Computed values

| Crystal | System | Method | Remark | Mean E$_{seg}$ per solute from the lowest-energy site in bulk Cu, negative if bound [eV] |
|---|---|---|---|---|
| Cl at the asymmetric 52.2° grain boundary (3 $\bar{4}$ 0)/(2 $\bar{1}$1 10) (Σ75) in fcc Cu | lowest-energy configuration found, 4.17 solute atoms/nm² | GGA-PBEsol | not checked against measurements; the solute changed the boundary's structure | -1.73 |